α-cristobalite SiO2(101) with 4.9 single silanols per nm², band of the torsion of OH bonded to Si (one mode per cell) at the reacting site after the step O-SiMe3* + Sn(NMe2)4 → O-Sn(NMe2)3* + SiMe3(NMe2) (earlier: SiMe3(NMe2) binds at O-H and loses NMe2 as HNMe2), 1.6 nm² cell by rev-vdW-DF2 (remark: such values missed their lab check in r2SCAN+rVV10; the product may have lower forms) => harmonic frequency 777 cm-1